- polar orthorhombic (Pca21) HfO2 with La on 6.25% of the cation sites and compensating vacancies on 1.56% of the O sites, with the dopants filling adjacent cation planes in turn, normal to the polar phase's b axis, stress-free, Hf30La2O63 cell, single domain, axis 1 the long one and 3 along the polarization as counted from fluorite: DFT (r2SCAN) (remark: not checked against measurements) C44 91 GPa, C55 78 GPa, C66 116 GPa
- monoclinic HfO2 in P21/c, Al on Hf's site next to Lu on Hf's site, charge -1, spin 1/2, about C1 symmetry, nucleus: Hf with 7 O at 2.07 to 2.21 Å, 3.17 Å from the atom with the most spin: hybrid DFT (HSE06) (remark: this charge is never the stable one; the isotropic part lacks core polarization) isotropic component of the ¹⁷⁷Hf hyperfine tensor -8.21 MHz, ¹⁷⁷Hf dipolar HFC A_dip (A∥ = A_iso + 2A_dip) -0.36 MHz
- bare Cu(110), C atom (in C6H5CoO; bonded to H, 2 C and Co, and to Cu of the surface; one of 2 alike) of the adsorbed product of the step CoCp(CO)2 → Co(C5H5)(CO)* + CO*, coverage 0.93 per nm²: r2SCAN on r2SCAN+rVV10 geometries (remark: the product may have lower forms) net Bader charge of the carbon atom in the ground state -0.24 e, Q_Bader of C (final state, incl. core-hole charge) -1.25 e, adsorbate's uptake of Bader electrons in response to core ionisation (overstates the charge transfer) 0.76
- hydroxylated α-Al2O3(0001), with 15.3 bridging OH per nm², intact adsorbed AlH3(NMe3), coverage 0.73 per nm²: r2SCAN on r2SCAN+rVV10 geometries ΔE_vac relative to the adsorbate-free surface -0.32 eV
- (101) face of α-cristobalite (SiO2) bearing 4.9 single silanols (≡Si–OH) per square nanometre, reaction O-AlCl2* + H2 → O-AlHCl* + HCl (co-reactant's ligand exchange; following O-H* + AlCl3 → O-AlCl2* + HCl; the grafted Al is bonded to one O and one OH of the surface), simulation box cross-sectional area: 1.63 nm2: r2SCAN+rVV10 length of the newly formed Al–H bond in the product 1.58 angstrom
- O adatom on Mo(110) precovered with 3.6 PF3 per nm², slab area 1.12 × 10⁻¹⁴ cm² per cell: rev-vdW-DF2 d(O_ads–Mo_surf), shortest 2.03 angstrom
- balanced reaction W(CO)6(g) + 6 N2O(g) ⟶ W(s) + 6 N2(g) + 6 CO2(g): ωB97M(2) with measured sublimation enthalpies (remark: the same calculation in ωB97M-V missed its lab check) heat of reaction at 298 K (ΔH) -19.33 eV
- bare Pd(111), surface Pd atom (bonded to H and 9 Pd; level with the adsorbate-free surface's top heavy atom; one of 2 alike) beside reacted B2H6 (split into B2H5 (on Pd) and H (on Pd)), coverage 0.95 per nm²: RPBE ΔSCF on r2SCAN+rVV10 geometries (remark: its lab check passed, but had no case like this; other products may be lower) BE(Pd 3d5/2) relative to the Fermi edge with single-line experimental calibration 335.09 eV, ΔEB(Pd 3d5/2) relative to the substrate line 0.00 eV
- ordered inverse spinel Zn2SnO4 in No. 91, cobalt replacing tin (CoSn): DFT (r2SCAN) unpaired electron number in the q = +1 state 2, unpaired electron number in the q = 0 state 1, unpaired electron number in the q = -1 state 0.0, Co local moment for q = +1 (PAW sphere) 1.19 μ_B, Co local moment for q = 0 (PAW sphere) 0.89 μ_B
- bare GaP(110), reaction Al (adatom) + Ga (top layer) → Al (top layer) + Ga (adatom) (incorporation of an adatom), slab model with a 1.25 nm² lateral cell: HSE06-D3(BJ)//r2SCAN+rVV10 (remark: not checked against measurements) E_inc (negative = favorable) -0.72 eV
- adsorbate-free Ir (111) facet, surface Ir atom (bonded to 9 Ir, and to Cl of the adsorbate; 0.1 Å above the adsorbate-free surface's top heavy atom; one of 3 alike) beside intact adsorbed GeCl4, adsorbate coverage of 0.98 per nm²: r2SCAN ΔSCF on r2SCAN+rVV10 geometries (remark: its lab check passed, but had no case like this; partly dissociated, with a bond stretched by over 18%; at best metastable, as a reacted form is lower) BE(Ir 4f7/2) relative to the Fermi edge with single-line experimental calibration 60.63 eV, ΔEB(Ir 4f7/2) relative to the substrate line -0.18 eV, initial-state contribution to the substrate-referenced iridium 4f7/2 binding-energy shift -0.25 eV, final-state contribution to the Ir 4f7/2 core-level shift relative to the substrate peak 0.07 eV
- CH3C(CH)O* dissociating to CH2C(CH)O* + H* on Al/Cu-terminated η2-CuAl(001) (b < c < a): r2SCAN+rVV10//rev-vdW-DF2 (remark: the same calculation in rev-vdW-DF2 missed its lab check) transition-state energy relative to the adsorbed reactant 1.47 eV